Compound & Symmetry & System & Method & Remark & Result \\
\hline
ordered Ge$_{0.25}$Si$_{0.75}$ & #115 & Na$_\text{Si}$ defect, at the 2g position of the ordered alloy, a site surrounded by 2 Si and 2 Ge atoms at 2.38 Å on average & DFT-HSE06 & a charge may not be stable; this method missed its lab check & lowest thermodynamically stable charge state -2 e \\
the reaction CH3CH(CH3)CH(CH3)CH3* → CH3CH(CH3)C(CH3)CH3* + H* on Ru(10-15) & - & - & harmonic transition-state theory on r2SCAN+rVV10//rev-vdW-DF2 & the same calculation in rev-vdW-DF2 missed its lab check on barriers & decadic logarithm of the forward rate coefficient in s⁻¹ at 200 °C 9.6; decadic logarithm of the forward rate coefficient in s⁻¹ at 300 °C 10.0; decadic logarithm of the forward rate coefficient in s⁻¹ at 400 °C 10.3; log10 of the reverse reaction rate per site in s⁻¹ at unit coverages and 300 °C 5.7; log10 of the reactive uptake coefficient per gas-surface collision at T = 300 °C 0.0 \\
Hf$_{2}$Si$_{2}$O$_{5}$N$_{2}$ in the amorphous state & - & reaction Hf-N + H2O → Hf-OH + H-N of one molecule with one Hf-N bond, at one 2.17 Å bond picked as typical, with the attacked Hf bonded to 3 N and 5 O, and the leaving N to 1 Si and 3 Hf at angles of 90°, 109° and 125° to the bond & r2SCAN+rVV10 & a learned potential made the glass & theoretical electronic gap of the cell at k = 0 before the gas molecule enters 3.23 eV; theoretical supercell band gap at Γ with the unreacted molecule nearby 3.27 eV \\
gaseous Ti(NHMe)(OMe)3⁻ & - & doublet, anion of: trimethoxo(methylamido)titanium & ωB97X-D3(BJ) & - & Ti partial atomic charge (Hirshfeld) 0.45 e; Hirshfeld charge on the methylamido ligand -0.33 e; minimum q$_{Hirshfeld}$ among the OMe ligands -0.39 e; highest charge on one methoxido ligand from Hirshfeld population analysis -0.37 e; Hirshfeld spin population ρ$_{spin}$(Ti) 0.89; Hirshfeld spin population on the methylamido ligand 0.04 \\
amorphous oxide with a metal composition of In:Ga:Zn = 1:1:2 & - & O atom (bonded to 2 In and 2 Zn; 3.69 Å from the defect) at interstitial H (charge +1; as a hydroxyl; nearest metals Zn at 2.3 Å, In at 2.6 Å, In at 2.8 Å, Ga at 2.8 Å and Zn at 3.3 Å) & HSE06 on r2SCAN geometries & such values missed their lab check; a learned potential made the glass; the sign means little, as η is near 1 & electric quadrupole coupling constant C_Q of the O-17 nucleus 1.96 MHz \\
the gas-phase reaction WH5 → WH4 + H & - & - & a collision-limit estimate on PBE0-D3(BJ) & not checked against measurements & upper limit of log10 k∞ (k∞ in s⁻¹) at 200 °C -9.2; upper limit of log10 k∞ (k∞ in s⁻¹) at 300 °C -4.8; upper limit of log10 k∞ (k∞ in s⁻¹) at 400 °C -1.8 \\
dissociation of NH$_{2}$N* into NHN* and H* on N-terminated ε-TaN(10-11) & - & - & optB88-vdW//rev-vdW-DF2 & the same calculation in rev-vdW-DF2 missed its lab check & activation energy from the adsorbed reactant 0.98 eV \\
freestanding (110)-oriented film of SnO$_{2}$ in the α-PbO$_{2}$ structure (Pbcn, 6 cation layers thick) & - & bare slab, Miller indices for a 4.7 × 5.7 × 5.2 Å cell & LDA on r2SCAN+rVV10 geometries & not checked against measurements & surface energy γ (mean of both faces) 1.53 J/m^2; energy relative to bulk rutile (P42/mnm) 346.3 meV per cation; relative energy of the corresponding bulk phase (bulk rutile, P42/mnm, taken as zero) 36.8 meV per cation; absolute electrostatic potential energy difference between the vacuum regions on either side of the slab 0.00 eV \\
atomic O on Rh(111) & - & - & r2SCAN+rVV10//rev-vdW-DF2 & the same calculation in rev-vdW-DF2 missed its lab check; the slab's lower magnetic state isn't used & E$_{form}$ using H$_{2}$O gas and H$_{2}$ gas as references 0.17 eV \\
gaseous SO2F & - & name: fluorodioxosulfur & ωB97M-V without VV10//ωB97X-D3(BJ) & - & permanent dipole moment 1.22 D \\
the gas-phase dissociative ionization e⁻ + CF2ICF2I → CF2ICFI + F⁺ + 2 e⁻ & - & parent molecule: tetrafluoro-1,2-diiodoethane & CCSD(T)//ωB97X-D3(BJ) & - & thermochemical reaction threshold ΔE(0 K) 22.12 eV \\
amorphous indium zinc oxide with an atomic In:Zn ratio of 2:1 & - & O atom (bonded to 4 In; 3.90 Å from the defect) at interstitial H (charge +1; as a hydroxyl; nearest metals Zn at 2.3 Å, In at 2.6 Å, In at 2.7 Å, In at 2.8 Å and In at 2.8 Å) & LAK on r2SCAN geometries & such values missed their lab check; a learned potential made the glass & electric quadrupole coupling constant C_Q of the O-17 nucleus -2.88 MHz \\
SiCl$_{4}$ adsorbed on the clean Cu(111) surface & - & non-dissociative adsorption, θ = 1.14 nm⁻² & r2SCAN+rVV10 & at best metastable, as a reacted form is lower in r2SCAN+rVV10 & closest-contact distance between adsorbate Cl and surface Cu atoms not bonded to each other 3.17 Å; maximum change in Si–Cl bond length upon adsorption 0.005 Å \\
Σ5 (110)/(7-10)[001] asymmetric tilt grain boundary in bcc Ta & - & - & RPBE & the same calculation in r2SCAN missed its lab check; may depend on the cell's size & grain boundary formation energy 1.459 J/m^2 \\
decomposition of adsorbed SiClI to adsorbed SiI and adsorbed Cl on silicon-terminated TiSi(210) (indexed with b < c < a) & - & - & harmonic transition-state theory on optB88-vdW//rev-vdW-DF2 & the same calculation in rev-vdW-DF2 missed its lab check on barriers & decadic logarithm of the forward rate coefficient in s⁻¹ at 200 °C 11.1; decadic logarithm of the forward rate coefficient in s⁻¹ at 300 °C 11.5; decadic logarithm of the forward rate coefficient in s⁻¹ at 400 °C 11.7; log10 of the reverse reaction rate per site in s⁻¹ at unit coverages and 300 °C 11.4 \\
diamond cubic elemental silicon & #227 & S$_\text{Si}$-C$_\text{i}$ pair, μ$_{tot}$(q = +1) = 1 μB, μ$_{tot}$(q = 0) = 0 μB & DD-r2SCAN + one-dimensional multiphonon theory with HSE06 coupling & the same atoms are lower as another defect; from an extrapolated curve; such values missed their lab check badly, and real capture can be far faster & hole trapping cross-section at room temperature, direct multiphonon mechanism, trap charge 0 before capture 1.5e-14 cm² \\
gas-phase reaction Sr(guan)2 → Sr(guan) + guan & - & guan: N,N'-diisopropyl-2-dimethylamidoguanidinato & r2SCAN-D4//PBE0-D3(BJ) & not checked against measurements & ΔH$_{diss}$(298 K) of the bond 368.6 kJ/mol \\
HOPHO⁺ + OH⁻ channel in the electron-impact ion-pair dissociation of gas-phase H$_{3}$PO$_{3}$ & - & parent molecule: phosphonic acid & CCSD(T)//ωB97X-D3(BJ) & not checked against measurements & thermochemical reaction threshold ΔE(0 K) 11.56 eV \\
Ir (iridium) & #225 & unsupported 1.16-nm-thick nanosheet with (100) faces, made, 6 atomic planes, ordered array of 6.7 N adatoms per nm² on the upper surface & DFT-r2SCAN & this method missed its lab check on elements' work functions; the adsorbed layer is unstable against desorbing as molecules & work function Φ averaged over both faces 5.61 eV \\
monoclinic zirconium oxide & - & Ge$_\text{Zr}$ defect, μ$_{tot}$(q = 0) = 0 μB, μ$_{tot}$(q = -1) = 1 μB & DFT-HSE06 & one charge is never the lowest (negative U); the host also self-traps holes; such barriers missed their lab check, and real ones can be far lower & classical hole trapping barrier from configuration-coordinate potential energy curves, defect charge -1 before capture 2.00 eV \\
(2×1)-reconstructed Si$_{0.5}$Ge$_{0.5}$(100) surface with each dimer atom terminated by one hydrogen atom & - & etch step (*Si)Si(OH)3 + H2O(g) → *SiH + Si(OH)4(g) (H2O breaking the last Si-Si back bond; once the site has reacted with 2 H2O), 1.22 nm² cell, at the silicon atom that initially has bonds of 1.63, 1.64 and 1.65 Å to oxygen and 2.36 Å to silicon and loses the 2.36 Å bond & r2SCAN+rVV10 & may include the relief of strain in an etched pit; one random arrangement of the alloy & r(Si–H) (newly formed bond, product) 1.49 Å \\
O vacancy in the near-interface region of crystalline monoclinic HfO$_{2}$(001) on amorphous SiO$_{2}$ & - & distance to interface 2 = 0.6 Å, in a-SiO$_{2}$, nearest neighbors 1 × Hf, 1 × Si & DFT-HSE06 & one site in one model; a metastable level; this method missed its lab check & CTL (+1/0) relative to the m-HfO$_{2}$ VBM 3.10 eV; E$_{C}$(m-HfO$_{2}$) − E(+1/0) 2.58 eV; ε(+1/0) − E$_{VBM}$, a-SiO$_{2}$ 3.71 eV; E$_{c}$ − E(+1/0), amorphous SiO$_{2}$ 3.76 eV \\
otherwise H-covered Ge(110) & - & band of the Ge-H stretch of GeH bonded to three Ge (one mode per cell) at the reacting site before the step GeH4(g) → GeH3* + H* (at two bonded surface atoms (bare Ge and bare Ge)), 1.4 nm² cell & r2SCAN+rVV10 & not checked against measurements; this method's intensities are noisy on Si and Ge, and weak ones by twofold or more & infrared intensity per cell for polarization perpendicular to the surface 12 km/mol \\
amorphous oxide with a metal composition of In:Ga:Zn = 1:3:2 & - & O atom (bonded to 2 Ga and 1 Zn; 2.90 Å from the defect) at interstitial H (charge +1; as a hydroxyl; nearest metals Ga at 2.3 Å, Zn at 2.4 Å, Ga at 3.3 Å, Zn at 3.3 Å and Zn at 3.4 Å) & LAK on r2SCAN geometries & such values missed their lab check; a learned potential made the glass & electric quadrupole coupling constant C_Q of the O-17 nucleus 5.82 MHz \\
silanol-terminated SiO$_{2}$ (α-cristobalite, (101) face) with 4.9 single ≡Si–OH sites per nm² & - & C atom (in C6H15O3Si; bonded to 2 H, O and C; one of 3 alike) of the adsorbed product of the step O-H* + Si(OEt)4 → O-Si(OEt)3* + EtOH, adsorbed at an areal density of 0.61/nm² & r2SCAN ΔSCF on r2SCAN+rVV10 geometries & not checked against measurements; the product may have lower forms & core-level C 1s binding-energy shift (relative to C bonded to 2 H, O and C in gaseous Si(OEt)4) 0.20 eV; initial-state part of the C 1s shift (relative to C bonded to 2 H, O and C in gaseous Si(OEt)4) 0.76 eV; final-state (screening) part of the C 1s shift (relative to C bonded to 2 H, O and C in gaseous Si(OEt)4) -0.56 eV \\
gaseous SiH3(NEt2) & - & name: (diethylamino)silane & ωB97M-V//ωB97X-D3(BJ) & - & N 2p AO contribution to the ionized MO (vertical ionization) 68 %; H 1s AO contribution to the ionized MO (vertical ionization) 18 %; C 2p AO contribution to the ionized MO (vertical ionization) 10 %; RMS radius of the orbital vacated by vertical ionization 1.7 Å \\
e + C$_{2}$H$_{5}$Cl → H + CH$_{3}$CHCl+ + 2e (dissociative ionization, gas phase) & - & parent molecule: chloroethane & B2GP-PLYP-D3(BJ)//ωB97X-D3(BJ) & this method's mean absolute error is over its lab check's limit & thermochemical reaction threshold ΔE(0 K) 11.84 eV \\
silylation channel of the gas-phase AlH(CH$_{3}$)$_{2}$ + SiH$_{2}$Cl$_{2}$ reaction leading to Al(SiHCl$_{2}$)(CH$_{3}$)$_{2}$ + H$_{2}$ & - & - & CCSD(T)//ωB97X-D3(BJ) & not checked against measurements & Δ‡H at 298 K (singlet PES, referenced to separated reactants) 109.1 kJ/mol \\
amorphous oxide with a metal composition of In:Ga:Zn = 1:3:6 & - & O atom (bonded to 1 In, 1 Ga and 2 Zn; 2.54 Å from the defect) at interstitial H (charge -1; as H on metal; nearest metals Ga at 1.6 Å, Ga at 2.3 Å, Zn at 2.6 Å, Zn at 3.1 Å and Zn at 3.3 Å) & HSE06 on r2SCAN geometries & such values missed their lab check; a learned potential made the glass; usually not the lowest form at this charge; the sign means little, as η is near 1 & electric quadrupole coupling constant C_Q of the O-17 nucleus -2.22 MHz \\
amorphous In-Ga-Zn oxide (In:Ga:Zn = 3:1:1) & - & O vacancy (charge +1; the missing O was bonded to 3 In and 1 Zn; nearest metals In at 2.1 Å, In at 2.3 Å, Zn at 2.6 Å, In at 2.7 Å and Zn at 2.9 Å) & LAK on r2SCAN geometries & not checked against measurements; a learned potential made the glass; it may ionize in a larger cell; this form is never the stable one in HSE06 & standard deviation of the complete electron paramagnetic resonance line shape from hyperfine coupling to indium, gallium and hydrogen nuclei 184.1 mT; residual In, Ga and H hyperfine-induced ESR width without the dominant nucleus (SD of the full spectrum about its centre) 110.8 mT; effective fraction of the ~170-atom cell over which the spin is delocalised (participation ratio) 0.134 \\
hydrogen interstitial (H_i) in a-In-Ga-Zn-O with In:Ga:Zn = 1:2:1 & - & 171-atom supercell, sample 3 & HISS + transition-state theory with r2SCAN prefactors & a learned potential made the glass; the activation energy is too high, to judge by measurements & activation energy of the defect's diffusivity at charge +1, 100 to 400 °C 1.34 eV; lg(D$_{0}$ / cm² s⁻¹), charge state +1, Arrhenius fit over 100–400 °C -0.7 \\
Cu2P7 & C2/m & - & rev-vdW-DF2 & not checked against measurements & ΔG$_{f}$(200 °C) in the harmonic approximation, relative to solid Cu and black P -0.106 eV atom⁻¹; ΔG$_{f}$(300 °C) in the harmonic approximation, relative to solid Cu and black P -0.104 eV atom⁻¹; ΔG$_{f}$(400 °C) in the harmonic approximation, relative to solid Cu and black P -0.103 eV atom⁻¹ \\